Computed values

ordered Ga0.125Al0.875N (space group Cm, #8), Mo_i center, an ordered alloy
functional: r²SCAN
net atomic charge of Mo from Bader analysis, defect charge state +3: 1.30 e
net atomic charge of Mo from Bader analysis, defect charge state +2: 0.81 e
net atomic charge of Mo from Bader analysis, defect charge state +1: 0.27 e
net atomic charge of Mo from Bader analysis, defect charge state 0: -0.08 e
net atomic charge of Mo from Bader analysis, defect charge state -1: 0.15 e
net atomic charge of Mo from Bader analysis, defect charge state -2: 0.03 e

diamond cubic Si (space group Fd-3m), Fe on Si's site, charge +1, spin 3/2, about Cs symmetry, nucleus: Si with 3 Si at 2.33 to 2.37 Å and 1 Fe at 2.36 Å, 2.36 Å from the atom with the most spin
functional: PBEsol on HSE06 geometries
remark: not fully relaxed; another electronic state than HSE06's; may be spin-contaminated; not a gapped ground state in this method; sensitive to the k-mesh
spin density integrated over the atom's Voronoi cell: 0.101 electrons

CO/CoSi(100) adsorption system (Co/Si-terminated, 8.5 SiCl/nm² preadsorbed), 1.17 nm² cell
functional: optB88-vdW//rev-vdW-DF2
remark: the same calculation in rev-vdW-DF2 missed its lab check on clean surfaces; the layer rearranges into a higher form than its reference, and a lower one may exist; the search may have missed a lower arrangement of the layer
energy of adsorption (negative = exothermic): -1.26 eV
adsorption energy relative to that on the clean surface (positive = destabilized): 0.79 eV

w-AlN:Lu with Lu at 33.3% of cation sites, (0001) film at +1% biaxial strain, one quasi-random Al32Lu16N48 cell
functional: r²SCAN
remark: not checked against measurements
static dielectric constant perpendicular to c at fixed strain: 9.46
c-axis static dielectric constant, strain-clamped: 12.79